{"formula": "cubic iron monotelluride", "sg": "#225", "xc": "MS2", "remark": "not the ground state", "total magnetic moment per atom [μB/atom]": 1.43}
{"formula": "trigonal CsRbTeF6", "sg": "#143", "xc": "SevenNet-l3i5 (machine-learned potential)", "remark": "without LO-TO splitting", "highest-frequency Γ mode without LO–TO splitting [cm-1]": 483}
{"formula": "monoclinic Sr2ZrTiO6", "sg": "#12", "case": "ε_biax = +1.6% in the (001) plane, all other strains zero", "xc": "rMS-RPBEl", "E(ε) − E(0) [meV atom⁻¹]": 6.718, "⟨σ∥⟩ (tension positive) [GPa]": 5.341}
{"formula": "rhombohedral VNbCN", "sg": "#166", "xc": "GGA-PBEsol", "ΔEf [eV atom⁻¹]": -0.85}
{"formula": "tetragonal AgBiF4", "sg": "#141", "xc": "r²SCAN", "hole effective mass (harmonic mean over directions) [m₀]": 6.655}
{"formula": "orthorhombic HgZnSTe", "sg": "#24", "case": "ε_[001] = +1.5%, uniaxial", "xc": "GGA-PBEsol", "lowest q = 0 optical phonon frequency ν_opt (minus sign if imaginary) [cm-1]": 33.62, "direction-averaged lattice contribution to the thermal conductivity at room temperature [W m⁻¹ K⁻¹]": 1.725, "Tr(κL)/3 at room temperature with zero isotopic mass variance [W m⁻¹ K⁻¹]": 1.740}
{"formula": "tetragonal Ni3InAl2", "sg": "#123", "xc": "r²SCAN", "ab-plane electron-phonon resistivity at room temperature [μΩ-cm]": 6.028, "phonon-limited electrical resistivity ρc at room temperature [μΩ-cm]": 7.688, "dimensionless electron–phonon coupling λel-ph": 0.247, "electron mean free path at room temperature [nm]": 18.19}
{"formula": "orthorhombic Li2CaGeSe2S2", "sg": "#42", "xc": "GGA-PBEsol", "incompressibility [GPa]": 36}
{"formula": "W2IrCo", "sg": "I4/mmm", "xc": "GGA-PBEsol", "average volume per atom [Å³/atom]": 13.8}
{"formula": "tetragonal Sc3Ag2Zn", "sg": "#123", "xc": "GGA-PBEsol", "lowest q = 0 optical phonon frequency ν_opt (minus sign if imaginary) [cm-1]": 80.38}
{"formula": "A15 V3Ir", "sg": "#223", "case": "biaxially strained by +1.2% in the (111) plane", "xc": "mTASK", "average DOS within approximately ±0.2 eV of the Fermi level [states/eV per atom]": 0.411}
{"formula": "tetragonal NaLi2KI4", "sg": "#121", "xc": "GGA-PBEsol", "c33 [GPa]": 15.36, "c44 [GPa]": 0.40, "Hill-averaged Poisson ratio": 0.458}